{"formula": "Cu2S", "sg": "Cmcm", "case": "no spin", "xc": "r2SCAN+rVV10", "E_form [eV atom⁻¹]": -0.18, "expt.": "Cu2S (α): formation enthalpy = -0.275 eV/atom (298.15 K)"}
{"formula": "stibnite (Sb₂S₃)", "xc": "r2SCAN+rVV10", "D_calc [g cm⁻³]": 4.31, "E_coh [eV atom⁻¹]": 3.26, "expt.": "density = 4.64 g/cm³ (288 to 298 K), cohesive energy = 3.12 eV per atom (heats of formation)"}
{"formula": "Ni₂WAl", "sg": "P-1", "xc": "r²SCAN", "energy relative to competing phases [meV atom⁻¹]": 69, "N(EF) [per eV per atom]": 0.42}
{"formula": "ZrIrBi", "sg": "F-43m", "xc": "r²SCAN", "E_form [eV atom⁻¹]": -0.79}
{"formula": "Mg3TiSe5", "sg": "P21/m", "xc": "r2SCAN+rVV10", "V/N [Å³ per atom]": 21.3}
{"formula": "CuCr₂O₆", "sg": "P4₂/mnm", "xc": "r2SCAN+U+rVV10", "shear modulus G [GPa]": 86, "Young's modulus (Y) [GPa]": 229}
{"formula": "Ti₄SiAs₃", "sg": "P-6m2", "xc": "r²SCAN", "E_form [eV atom⁻¹]": -0.90}
{"formula": "MoRh₂", "sg": "Cmcm", "xc": "r²SCAN", "E_form [eV atom⁻¹]": -0.25}